tetragonal Co$_2$SnTeTi$_2$ in P-4m2, temperature: 300; hybrid DFT (HSE06); lattice thermal conductivity along c at 300 K by the Boltzmann equation in HSE06 19.54 W/(m K)
LiNbO2 in R3m, temperature: 300; hybrid DFT (HSE06); lattice thermal conductivity along c at 300 K by the Boltzmann equation in HSE06 5.63 W/(m K)